Computed values

Crystal; System; Theory; Remark; Isotropic hf interaction constant a of ⁶⁹Ga [MHz]; ⁶⁹Ga anisotropic hyperfine parameter b (A∥ = a + 2b) [MHz]
beta-gallium sesquioxide; C_O-Li_i pair, charge 0, spin 1/2, on the O site with 4 Ga at a mean 2.01 Å, about C1 symmetry, nucleus: Ga with 3 O at 1.82 to 1.94 Å, 1 C at 1.92 Å and 1 Li at 2.33 Å, 1.92 Å from the atom with the most spin; HSE06; "this charge is never the stable one; the isotropic part lacks core polarization"; -140; 4.20
hexagonal gallium mononitride; Ir_i, charge 0, spin 1/2, about Cs symmetry, nucleus: Ga with 4 N at 1.95 to 1.99 Å and 1 Ir at 2.58 Å, 2.58 Å from the atom with the most spin, mean of 2 alike; r2SCAN on HSE06 geometries; "the isotropic part lacks core polarization; in a test radical the isotropic part was over 25% off the all-electron value"; -14.0; 0.62